DFT results

crystal; system; method; remark; nuclear quadrupole coupling constant C_Q of ¹⁷O [MHz]; quadrupole asymmetry parameter η
low-density amorphous InGaZnO₄ (5.53 g/cm³); "O atom (bonded to 1 In and 3 Zn; 2.82 Å from the defect) at an O vacancy holding one H (charge -1; as H on metal; the missing O was bonded to 1 In, 1 Ga and 2 Zn; nearest metals Zn at 1.9 Å, Ga at 1.9 Å, In at 2.3 Å, Zn at 2.4 Å and Ga at 3.5 Å)"; r2SCAN; "such values missed their lab check; a learned potential made the glass; it may ionize in a larger cell; metals trap two of the electrons, and in HSE06 such forms are almost never as stable as charge +1"; 2.54; 0.37